## aqueous cleavage of the B-N bond of B(OH)2-NHB(NH2)2 (a cluster model of boron nitride) by F⁻, 3 added explicit waters, c(etchant) = 1 mol/L, along the associative path
r²SCAN-D4/SMD//B3LYP-D4 results
remark: this method missed its lab check; the change with temperature is unreliable
log10 of the per-bond transition state theory rate in s⁻¹ at 80 °C in 1 M etchant: 1.8

## interstitial H in amorphous In-Ga-Zn-O with an In:Ga:Zn atomic ratio of 10:1:1, 177-atom cell, configuration 4, Fermi energy at the conduction band edge, ½H2 reference
HISS results
remark: a learned potential made the glass; not checked against measurements
defect formation energy at the lowest-energy site, q = +1: -1.20 eV
defect formation energy at the lowest-energy site (q = -1, only the hydride counted for q = -1): 0.09 eV
minimum E_form over sites (q = -1, hydroxyl next to 2 trapped electrons): 0.02 eV

## calcium-doped tetragonal HfO2 (space group P42/nmc) with Ca on 3.12% of its cation sites and compensating vacancies on 1.56% of its O sites, in-plane lattice fixed to the polar phase's (111) plane at +3% biaxial strain, most stable orientation of this phase, one Hf31CaO63 special quasirandom structure
r²SCAN+rVV10 results
remark: the tetragonal cell is distorted, and is tetragonal only on average
average Born effective charge of Ca: 2.53 e
average Born effective charge of Hf: 5.16 e
average Born effective charge of O: -2.58 e

## hydroxylated β-Ga2O3(010), with 5.8 terminal OH and 5.8 bridging OH per nm², C atom (in C6H6N; bonded to N and 2 C) of the adsorbed product of the step OH* + aniline → NHPh* + H2O, coverage 0.73 per nm²
HSE06 ΔSCF on r²SCAN+rVV10 geometries results
remark: not checked against measurements; the product may have lower forms
ΔBE(C 1s) vs. C bonded to N and 2 C in C6H5NH2(g): -1.27 eV

## titanium silicide TiSi2 (Fddd, orthorhombic), H(i), lattice parameters ordered a < b < c
GGA-PBEsol results
remark: not checked against measurements
formation energy relative to the most stable H site in the extreme Ti-rich limit, where a native defect has zero formation energy: 0.00 eV
formation energy relative to the most stable H site in the extreme Si-rich limit, where a native defect has zero formation energy: 0.00 eV
defect formation energy relative to the lowest-energy H site, with chemical potentials halfway between their extremes: 0.00 eV

## aqueous [V(OH)2(H2O)4]⁺, octahedral, triplet
B3LYP-D4/C-PCM with no outer waters results
d(O–H) of the most positively charged hydrogen: 0.971 angstrom
zero point energy EZP: 327.9 kJ mol⁻¹
CN of V: 6

## the reactant complex of the gas-phase protolysis ScBr3 + HCl → ScBr2Cl + HBr, singlet
ωB97M-V//ωB97X-D3(BJ) results
remark: not checked against measurements
ΔH(298 K) relative to separated reactants: -58.4 kJ mol⁻¹

## alpha-AlF3(11-20), reaction AlCl2* + F* → Al vacancy + AlFCl2(g) at a top Al atom (originally bonded to 5 F), A = 1.39 nm² per surface cell
RPBE//r²SCAN+rVV10 results
remark: not checked against measurements; a state may be metastable
ΔE_des of the etch product: 1.28 eV

## bare Cu(111) surface, (cyclopentadienyl)tris(dimethylamido)hafnium adsorbed on a full inhibitor layer of 2,2,6,6-tetramethyl-3,5-heptanedione (enol) (bound by Hthd → C11H19O2* + ½ H2; 1.3 per nm²), less one molecule per cell,, slab cell with a surface area of 1.48 nm²
transition-state theory on r²SCAN+rVV10 results
remark: not checked against measurements; with estimated vibrations
Arrhenius parameter Ea of molecular desorption at 250 °C: 1.32 eV
log10 of the desorption prefactor of the molecularly adsorbed species in s⁻¹ at 250 °C: 19.1
log10 of the molecular desorption rate constant in s⁻¹ at 150 °C: 3.4
log10 of the molecular desorption rate constant in s⁻¹ at 250 °C: 6.4
log10 of the molecular desorption rate constant in s⁻¹ at 350 °C: 8.5

## amorphous Al2O3 with 7.2 OH/nm², reaction C2H3O2* + H2 → AcOH + H* at a full inhibitor layer of acetic acid (bound by AcOH + OH* → C2H3O2* + H2O; 5.4 per nm²), slab cell with a surface area of 1.11 nm²
HSE06-D3(BJ)//r²SCAN+rVV10 results
remark: r2SCAN+rVV10 missed its lab check on layers' densities and losses; one patch of a glass that a learned potential made; the reference surface relaxed to a lower form; the slab has a lower form
energy barrier with respect to the adsorbed state: 1.36 eV
transition-state level, with the zero of energy at the separated reactants: 1.26 eV
reaction energy from the separated reactants to the adsorbed products: 1.17 eV
ΔE_rxn (separated reactants → separated products): 1.75 eV
E_des of the gaseous product: 0.57 eV

## wurtzite Al0.667Sc0.167Y0.167N, 180° domain wall, (10-10) wall plane, inversion domain boundary of zigzag IDB* type, one randomly generated alloy arrangement with 216 sites
PBEsol on r²SCAN+rVV10 geometries results
remark: not checked against measurements
σDW: 144 mJ/m²
mean Eb for domain wall motion by one step, wall kept flat: 337 mJ/m²

## amorphous TiO2 with 4.1 OH/nm², bis(ethylcyclopentadienyl)ruthenium adsorbed on a full inhibitor layer of butylphosphonic acid (bound by BuPO3H2 + OH* → PC4H10O3* + H2O; 3.4 per nm²), 1.46 nm² supercell, gas pressure 10 Pa
transition-state theory on HSE06-D3(BJ)//r²SCAN+rVV10 results
remark: not checked against measurements; one patch of a glass that a learned potential made; with estimated vibrations
common logarithm of the fraction of sites occupied by the intact molecule at equilibrium at 250 °C, disregarding reactions: -6.4